DFT-r2SCAN run on intermetallic ThAl3 (0001) surface in P6_3/mmc, hexagonal finished: electron work function = 3.84 eV
DFT-r2SCAN run on intermetallic HfIrCu (130) surface in Cmcm, orthorhombic finished: electron work function = 4.08 eV
DFT-r2SCAN run on Sr2BN2F in Pnma, orthorhombic finished: ρ = 3.94 g/cm³, decomposition energy (negative if stable) = -18 meV/atom, cohesive energy = 5.42 eV/atom [experiment: Sr2BN2F (orthorhombic): density = 3.933 g/cm³ (X-ray density)]
r²SCAN+rVV10 run on intermetallic ScBe2 in P6/mmm, hexagonal, spin-unpolarized finished: cell volume per atom = 13.7 Å^3/atom
DFT-r2SCAN run on Mg2ZnSe2S in Cmc2_1, orthorhombic finished: K_0 = 58 GPa
DFT-PBEsol run on Nb2Cr2C3 (niobium chromium carbide) in C2/m, monoclinic, (201) surface plane, spin-unpolarized finished: surface energy = 2.47 J/m2
DFT-r2SCAN run on intermetallic LiPt2 in Fd-3m, cubic, neutral Pt vacancy finished: change in total cell magnetization due to one vacancy = 0.00 μ_B
r²SCAN+rVV10 run on HfCd7Sn8Sb8As8 in P1, triclinic finished: rigidity modulus = 18 GPa, E-modulus = 48 GPa
DD-RSH-CAM with spin-orbit coupling run on ZrSnO4 (zirconium tin oxide) in Cmmm, orthorhombic finished: calculated E_g^dir − E_g (DD-RSH-CAM) = 0.00 eV
the study of a defect (r²SCAN, against HSE06's band edges) run on InAl2P3 in Cc, interstitial N finished: defect formation energy E_f (E_F at midgap, most favorable chemical potentials) = 3.07 eV, ΔE_f of the interstitial (E_F at mid-gap, μ of the pure element) = 1.30 eV
DFT-HSE06 run on Bi6O8Te in R-3 finished: total magnetic moment per atom = 0.00 μB/atom
DFT-r2SCAN run on Ti3Ga3C5 (titanium gallium carbide) in P6_3/mmc, hexagonal finished: total magnetic moment per atom = 0.00 μB/atom
the study of doping limits (r²SCAN+rVV10, against HSE06's band edges) run on ordered CdTe0.75Se0.25 in I-42m, tetragonal finished: n-type doping limit below the CBM = -0.457 eV, E_pin(p-type) − E_VBM = -0.21 eV
DFT-HSE06 run on Ni16Sn15GeO48 in R3, rhombohedral finished: ρ = 6.71 g/cm³, decomposition energy (negative if stable) = 53 meV/atom
DFT-r2SCAN run on cubic Laves phase TaBe2, spin-unpolarized finished: cell volume per atom = 11.5 Å^3/atom
r²SCAN+rVV10 run on MgHfO3 (magnesium hafnium oxide) in R3c, rhombohedral, (01-12) surface plane (remark: may be polar) finished: surface energy = 2.16 J/m2
DFT-r2SCAN run on wolframite-type NiMoO4 finished: K_0 = 168 GPa
DFT-r2SCAN run on B2 YAu (211) surface in Pm-3m, cubic finished: electron work function = 3.19 eV
DFT-r2SCAN run on Bi5Fe2O12 (bismuth iron oxide) in C2/m, monoclinic, (1-11) surface plane finished: surface energy = 0.27 J/m2
DFT-r2SCAN run on ReMn2B (rhenium manganese boride) in Cmcm, orthorhombic finished: cell volume per atom = 11.0 Å^3/atom
DFT-HSE06 run on Ca4Bi2O9 (calcium bismuth oxide) in P-3c1, trigonal finished: calculated direct gap E_g^dir = 3.25 eV
DFT-r2SCAN run on La2Au5Ge3 (lanthanum gold germanide) in Ibam, orthorhombic, (101) surface plane finished: electron work function = 4.02 eV
r²SCAN+rVV10 run on Cu2HgSnSe2S2 in C2 finished: cell volume per atom = 22.6 Å^3/atom
r²SCAN+rVV10 run on BaMg5Sb4 (barium magnesium antimonide) in P-3m1, trigonal, neutral Mg vacancy finished: change in total cell magnetization due to one vacancy = 0.00 μ_B
DFT-r2SCAN run on intermetallic Ti3Nb2Mo (10-1) surface in P2_1/m, monoclinic finished: electron work function = 4.53 eV
DFT-r2SCAN run on intermetallic NbCoRu in P6_3/mmc, hexagonal finished: cell volume per atom = 13.7 Å^3/atom
DFT-r2SCAN run on Sc2TiN (scandium titanium nitride) in Immm, orthorhombic finished: surface energy of the easiest face's energetically favored termination at the upper limit of the N chemical potential = 1.27 J/m2, WF of the most easily formed facet in its most stable termination at the nitrogen-rich chemical potential limit = 3.17 eV
DFT-r2SCAN run on Y3Ni19B10 (yttrium nickel boride) in C2/m, monoclinic, (110) surface plane, spin-unpolarized finished: electron work function = 3.86 eV
the study of adsorption in HSE06 (starting from r²SCAN's structures) run on CaPd4P3 (calcium palladium phosphide) in P4/mmm, tetragonal, (112) surface plane finished: HSE06-calculated oxygen adsorption energy ΔE_O = 0.27 eV
DFT-r2SCAN run on petedunnite (CaZnSi2O6) in C2/c, monoclinic finished: hydrogenic donor ionization energy E_D = 97.7 meV, hydrogenic donor radius = 8.2 Å, static permittivity ε_s in the screened Coulomb potential of a point charge = 9.2
DFT-HSE06 run on pyrochlore Y2Ti2O7 finished: calculated band gap = 4.52 eV
DFT-r2SCAN run on CaHfO3 (calcium hafnium oxide) in R-3, rhombohedral finished: enthalpy of formation = -3.62 eV/atom [experiment: CaHfO3 (Pnma): formation enthalpy = -433 kcal/mol (298 K)]